* In (101) on La₂SiO₅ (−101): r2SCAN+rVV10 (remark: this method failed a lab check: a work of adhesion's change between two substrates) work of separation W_sep 0.54 J/m2, work of adhesion (capped at twice the metal surface energy) 0.54 J/m2, equilibrium wetting angle θeq 87 deg
* Au₃Zn/4H-SiC (0001) Schottky junction: DFT (r2SCAN) γ_int 1.67 J/m2
* Sr (0001) on La₂Pd₂O₅ (110): r2SCAN+rVV10 with HSE06 band edges (remark: this method failed a lab check: a barrier's change between two metals on one substrate) n-type Schottky barrier 1.29 eV, p-type Schottky barrier 1.57 eV
* V₃Pt/N-terminated diamond (100) Schottky junction: DFT (r2SCAN) γ_int 1.82 J/m2
* a-Al₂O₃–crystalline Re interface, interfacial oxygen 7 nm⁻²: r2SCAN with HSE06 band edges (remark: a learned potential made the glass; doubtful) p-type Schottky barrier 3.136 eV
* Pd₃S (110)/K₃Bi (10-10) stack: r2SCAN+rVV10 shortest interfacial contact distance 2.71 Å, potential step due to the interface dipole 2.93 eV
* 4H-SiC/a-Al₀.₆Y₀.₄O₁.₅ interface: r2SCAN with hybrid band edges (remark: a learned potential made the glass) hole tunneling barrier 2.74 eV
* Sb (01-15) on V₂O₅ (001): r2SCAN+rVV10 with HSE06 band edges (remark: this method failed a lab check: a barrier's change between two metals on one substrate) n-type Schottky barrier 0.36 eV, p-type Schottky barrier 2.47 eV
* 2D heterostructure PdS₂/CdI₂: r2SCAN+rVV10 with HSE06 band edges conduction-band offset (PdS₂ minus CdI₂) -0.413 eV
* HgCdTe₂ (100) [zincblende (110)]/AgInTe₂ (110) heterostructure, lattice match 2: r2SCAN+rVV10 (remark: not checked against measurements) valence-band offset (HgCdTe₂ minus AgInTe₂) -0.11 eV, conduction-band offset (HgCdTe₂ minus AgInTe₂) -0.44 eV
* amorphous Mg0.6Zr0.4O1.4 on monolayer MoS2: DFT (r2SCAN) (remark: a learned potential made the glass; this method failed its lab check) density ρ of the insulating film 4.091 g/cm^3, relative permittivity of the insulating film at optical frequencies 3.584
* P42/nmc ZrO2(001) on Fm-3m Ni(100): r2SCAN+rVV10 (remark: this method missed its lab check) out-of-plane high-frequency dielectric constant of the film 4.69
* NiGe (101)/VH₂ (111) stack: r2SCAN+rVV10 work of separation W_sep 2.28 J/m2, shortest interfacial contact distance 1.60 Å, junction contact potential 0.19 eV
* P-3m1 ZrS2(0001) on P3121 Se(10-10): r2SCAN+rVV10 work of separation W_sep 0.25 J/m2, shortest interfacial contact distance 3.37 Å, potential step due to the interface dipole 0.18 eV
* TiCr₂/CdSe (10-10) Schottky junction: r2SCAN with HSE06 band edges (remark: this method failed its lab check) n-type Schottky barrier -0.16 eV, p-type Schottky barrier 1.58 eV
* Y₄C₅ (110)/CaO₂ (001) stack: r2SCAN+rVV10 (remark: this method failed a lab check: work of separation) work of separation W_sep 3.93 J/m2